Simulation summary

Calculations on Ag1 O3 Sr2 (Immm) with r²SCAN yield a real part of the dielectric function at 633 nm of 3.5 and an optical dielectric constant (imaginary part, 633 nm) of 0.13.

Calculations on ScMgAl2 (Cmcm) with r²SCAN yield an atomic volume of 18.6 A^3/atom.

With r²SCAN, we obtain for Ir1 Mg3 Y4 (P4/mmm) a bare conduction-electron plasma energy Ep of 3.50 eV, a minimum Drude plasma frequency over polarization directions of 3.09 eV, a position of the lowest plasmon resonance of 11.74 eV, a plasmonic FOM (−Re ε/Im ε) at 633 nm of 0.19, a solar absorptivity of the opaque material of 43 % and a luminous transmittance of a 10 nm thick film of 34 %.

With r2SCAN+U, we obtain for RbPuF5 (P-1) a size of the spin moment per plutonium atom with spin-orbit interaction included of 3.36 Bohr magnetons and a total spin magnetic moment with spin-orbit coupling of 3.86 μB per formula unit.

Calculations on Ga3 Si2 Y3 (Cmcm) with r²SCAN yield an avg. Bader vol. (Y) of 16.8 Å³, an avg. Bader vol. (Ga) of 22.7 Å³ and an avg. Bader vol. (Si) of 24.2 Å³.

Calculations on I6 Pb2 Pu1 (C2/m) with r2SCAN+rVV10 yield a plutonium site moment of 5.57 Bohr magnetons.

Calculations on Ba4Mg3Ga2 (C2/m) with r²SCAN yield an average QTAIM charge of Ba of 0.90 e, an average QTAIM charge of Mg of 0.31 e and an average QTAIM charge of Ga of -2.26 e.

With r²SCAN, we obtain for As4 Hf1 Ni3 Pd1 Ti1 Zr1 (Pm) a Hf 5d electron count per atom (filled states) of 3.2, a DOS-weighted average of E − EF over occupied Hf 5d states of -3.33 eV, a Zr 4d electron count per atom (filled states) of 3.1, a DOS-weighted average of E − EF over occupied Zr 4d states of -3.12 eV, a Ti 3d electron count per atom (filled states) of 3.0 and a DOS-weighted average of E − EF over occupied Ti 3d states of -2.34 eV.

With r²SCAN, we obtain for C4 Nb1 Ti3 (Cmmm) a C11 of 548 GPa, a C12 of 132 GPa, a C13 of 144 GPa, a C22 of 573 GPa, a C23 of 131 GPa and a C33 of 554 GPa.

With r²SCAN, we obtain for LaRhCuSn2 (P21/m) a shortest Rh–Sn bond length of 2.60 Å, a shortest Cu–Sn bond length of 2.61 Å and a shortest La–Cu bond length of 3.26 Å.

Calculations on Ac2H4Se (R-3m) with r²SCAN yield an energy separation ΔE to the next valence band of 0.54 eV.

With r2SCAN with spin–orbit coupling, we obtain for ordered BeSn0.5Si0.5As2 (I-4) a spin-orbit splitting energy Δ0 of the valence band of 0.31 eV, a valence-band spin splitting of 0.00 meV, a VB spin-splitting coefficient α of 0.06 eV Å, a conduction band spin-splitting energy of 0.00 meV and a spin-splitting coefficient αCB of 0.09 eV Å.

Calculations on La4 Rh3 Si1 (Pmm2) with r²SCAN yield a ρλ along the worst axis of 36.1 ×10⁻¹⁶ Ω m².

With r²SCAN, we obtain for Au12 Ca2 Zn5 (R-3m) an electronic DOS at the Fermi energy of 0.32 per eV per atom.

With r2SCAN+rVV10, we obtain for C10H8Hg2N6S4 (C2/c) a shortest C–H bond length of 1.09 Å, a shortest C–N bond length of 1.17 Å, a shortest C–S bond length of 1.66 Å and a shortest Hg–S bond length of 2.43 Å.

With r²SCAN, we obtain for In6 Mg1 Zr5 (C2/m) a L* value of 76, an a* value of 1, a b* of 1 and a chroma in the CIE L*a*b* colour space of 2.

Calculations on Ag1 I4 O12 Y1 (Cc) with r2SCAN+rVV10 yield an average QTAIM charge of Ag of 0.76 e, an average QTAIM charge of Y of 2.36 e, an average QTAIM charge of I of 2.71 e and an average QTAIM charge of O of -1.16 e.

With r2SCAN+rVV10, we obtain for K2 Se3 U1 (C2/m) a shortest U–Se bond length of 2.86 Å and a shortest K–Se bond length of 3.14 Å.

Calculations on La2 S6 Ta1 (P21/c) with r²SCAN yield a plasma energy of 1.62 eV, a Fermi velocity vF (rms) of 2.32 ×10⁵ m/s, a resistivity–mean free path product (ρλ) of 45.7 ×10⁻¹⁶ Ω m², a smallest principal plasma frequency of 1.08 eV, a largest intraband plasma frequency of 2.33 eV and a product of resistivity and electron mean free path along the most favourable axis of 22.8 ×10⁻¹⁶ Ω m².

Calculations on Cr1 La1 O6 Te1 (P-31c) with HSE06 yield a magnitude of the largest Cr magnetic moment within atomic spheres of 2.46 Bohr magnetons.

Calculations on Al2 Cr1 Rh4 Sc1 (P4/mmm) with r²SCAN yield a largest magnetic moment from the spin density integrated over an atomic sphere of 2.94 Bohr magnetons.

Calculations on Al1 B1 Cs2 Se4 (C2) with HSE06 yield a calculated minimum vertical gap between the valence and conduction bands of 3.95 eV and a calculated electronic band gap Eg with SOC included of 3.66 eV.

With r²SCAN, we obtain for Ir2 O7 Sr2 (Imma) an electronic DOS at the Fermi energy of 0.40 per eV per atom.

With r²SCAN, we obtain for KMgVO4 (R-3) an electron mass m* in the basal (ab) plane of 9.3 mₑ and an electron effective mass along the c axis of 46 mₑ.